First-principles data

Within optB88-vdW on rev-vdW-DF2 geometries, an ordered monolayer of the carboxylic acid C13H23F3O2 (R-COOH → RCOO* + ½ H2, R = 12,12,12-trifluorododecyl) on unmodified nickel (111) (molecular coverage 3.85 nm⁻², 1 per periodic cell) (remark: not checked against measurements; uncertain by about 0.2 μB) is found to have a change in the ferromagnetic slab's spin moment on coating of 0.1 μB per molecule. Within rev-vdW-DF2, an ordered monolayer of the carboxylic acid C11H5F17O2 (R-COOH → RCOO* + ½ H2, R = 1H,1H,2H,2H-perfluorodecyl) on unmodified cobalt (0001) (molecular coverage 3.17 nm⁻², 1 per periodic cell) (remark: not checked against measurements; uncertain by about 0.2 μB) is found to have a change in the ferromagnetic slab's spin moment on coating of -0.1 μB per molecule.